[HSE06] ZnGaSbTe in R3m, No. 160: calculated minimum direct energy gap = 1.31 eV
[r2SCAN+rVV10] RbRu₂S₂ in I4/mmm, No. 139: atomic volume = 19.9 Å^3/atom
[r2SCAN] ScTiSb in P4/nmm: calculated band-gap energy = 0.00 eV
[r2SCAN+rVV10] Y₄SnN₃ in P6₃/mmc, No. 194: ρ = 6.13 g/cm3, E_hull (compound itself excluded from the hull) = 34 meV per atom, E_coh = 6.12 eV atom⁻¹, density of states at the Fermi level = 0.16 per eV per atom
[HSE06] orthorhombic Sb2Se3 in Pnma: calculated minimum direct energy gap = 1.43 eV; vs experiment: smallest direct gap = 1.17 eV (orthorhombic, 298 K)
[r2SCAN] WCr2 in I4/mmm, (213) surface: workfunction = 4.14 eV
[r2SCAN+rVV10] CdGa₄Sb₄Se in Cm, No. 8: magnetic moment per atom = 0.00 μB per atom
[HSEsol] Cs₁₆Hg₈I₇Br₂₄Cl in Cm, No. 8: calculated E_g (with SOC) = 3.36 eV, ρ = 4.61 g/cm3, E_hull (compound itself excluded from the hull) = 5 meV per atom
[r2SCAN] ZrNbB₃ in Cmcm, No. 63: ρ = 6.70 g/cm3, E_hull (compound itself excluded from the hull) = 25 meV per atom, E_coh = 7.09 eV atom⁻¹, density of states at the Fermi level = 0.15 per eV per atom
[PBE0] Zn7CrHf8F48 in C2/m (remark: the magnetic order is undecided): maximum on-site magnetic moment = 3.20 Bohr magnetons, saturation magnetic polarisation J_s = 0.04 T
[r2SCAN+rVV10] TlSbCl4 in P21/c: atomic volume = 29.2 Å^3/atom
[r2SCAN] ZrZn2In in P4/mmm: incompressibility = 102 GPa